{"compound": "TaCoNi2Al4", "space_group": "P4/mmm, tetragonal", "method": "MS-PBEl", "magnetization M [Bohr magnetons per atom]": 0.14}
{"compound": "Fe2Te3O12", "space_group": "P21/c", "method": "CHGNet 0.3.0 (machine-learned potential)", "remark": "not the ground state; without LO-TO splitting", "highest-frequency Γ mode without LO–TO splitting [cm-1]": 757}
{"compound": "Ti3Co2RuSi3", "space_group": "Cm, monoclinic", "method": "DFT (r2SCAN)", "formation energy [eV atom⁻¹]": -0.35}
{"compound": "Ni4Au5", "space_group": "I4/mmm, tetragonal", "method": "DFT (r2SCAN)", "remark": "doubtful: it includes the strain energy of another functional's geometry", "formation energy [eV atom⁻¹]": 0.13}